Calculated properties

1. wurtzite AlN (space group P63mc), Hf on Al's site next to Zn on Al's site, charge +1, spin 1/2, about Cs symmetry: DD-PBE0 on HSE06 geometries summed spin population Σρ(Al) 0.00 electrons, summed spin population Σρ(Hf) 0.00 electrons, summed spin population Σρ(N) 0.95 electrons, summed spin population Σρ(Zn) 0.05 electrons
2. anatase TiO2 (space group I41/amd), Al on Ti's site next to Y on Ti's site, charge -1, spin 1/2, about Cs symmetry: PBEsol on HSE06 geometries (remark: this charge is never the stable one) summed spin population Σρ(Al) -0.01 electrons, summed spin population Σρ(O) 1.03 electrons, summed spin population Σρ(Ti) -0.03 electrons, summed spin population Σρ(Y) 0.00 electrons
3. θ-aluminum oxide (space group C2/m), pair made of a substitutional silicon impurity at the aluminum site and a substitutional silicon impurity at the aluminum site, charge state -1, total spin 1/2, on two Al sites coordinated by 4 and 6 O atoms at average distances of 1.77 and 1.93 Å respectively, approximate point group Cs: r2SCAN on HSE06 geometries (remark: this charge is never the stable one) summed spin population Σρ(Al) 0.34 electrons, summed spin population Σρ(O) 0.38 electrons, summed spin population Σρ(Si) 0.28 electrons